DFT results

| Formula | System | Theory | Remark | Core-level Ge 3d5/2 binding energy (from the vacuum level of the adsorbate-free surface, calibrated to one measured line) [eV] | Core-level Ge 3d5/2 binding-energy shift (relative to the substrate's own line) [eV] |
|---|---|---|---|---|---|
| pristine p(2×2)-reconstructed Ge(100) with buckled dimers | surface Ge atom (bonded to 3 Ge, and to N of the adsorbate; 0.4 Å below the adsorbate-free surface's top heavy atom) beside the adsorbed product of the step SiH2(NEt2)2 → SiH2(NEt2)* + NEt2*, areal coverage of 0.78 per square nanometer | HSE06 ΔSCF on r2SCAN+rVV10 geometries | its lab check passed, but had no case like this; a 3p hole stands in for the 3d one; the product may have lower forms | 34.16 | 0.33 |
| Si0.5Ge0.5(100)-p(2×2) (clean, asymmetric-dimer model) | surface Ge atom (bonded to 2 Si and Ge, and to Ru of the adsorbate; 0.7 Å below the adsorbate-free surface's top heavy atom) beside intact adsorbed Ru(EtCp)2, areal coverage of 0.82 per square nanometer | PBEsol ΔSCF on r2SCAN+rVV10 geometries | its lab check passed, but had no case like this; one random arrangement of the alloy; partly dissociated, with a bond stretched by over 18%; a 3p hole stands in for the 3d one | 33.89 | -0.03 |